DFT results

| Formula | Symmetry | System | Theory | Result |
|---|---|---|---|---|
| intermetallic ScZrRuAg | P4mm, tetragonal | neutral V_Zr, simulation box of 32 atoms | GGA-PBEsol | average DOS within approximately ±0.4 eV of the Fermi level 0.690 states/eV per atom |
| yttrium scandium indium nitride YScIn2N4 | Cmmm, orthorhombic | - | GGA-PBEsol | average DOS within approximately ±0.4 eV of the Fermi level 0.085 states/eV per atom |
| intermetallic Pt5Ag7 | Pm, monoclinic | neutral V_Ag (site 6 of 7), simulation box of 36 atoms | HSE06 | average DOS within approximately ±0.4 eV of the Fermi level 0.343 states/eV per atom |
| yttrium vanadium oxide Y2V2O7 | Fd-3m, cubic | Ge_V, on 1 of 8 sublattice sites | r²SCAN | average DOS within approximately ±0.4 eV of the Fermi level 0.177 states/eV per atom; spin polarization P close to the Fermi level 99.95 %; total spin moment per cell 7 μB; largest local magnetic moment (spin contribution) 0.893 μB |
| cobalt aluminum silicide CoAl6Si2 | P31m, trigonal | neutral V_Al (12-fold site), simulation box of 27 atoms | GGA-PBEsol | average DOS within approximately ±0.4 eV of the Fermi level 0.329 states/eV per atom |
| intermetallic Ru3CuAl4 | P4/mmm, tetragonal | - | r²SCAN+D3(BJ)-ATM | average DOS within approximately ±0.4 eV of the Fermi level 0.374 states/eV per atom |
| intermetallic AgCu6 | R-3, rhombohedral | neutral Cu_Ag, simulation box of 28 atoms | GGA-PBEsol | average DOS within approximately ±0.4 eV of the Fermi level 0.304 states/eV per atom |
| Hf4GeSi | P4/mcc | Zr substituting for Hf, 1 in 16 | r²SCAN | average DOS within approximately ±0.4 eV of the Fermi level 0.403 states/eV per atom |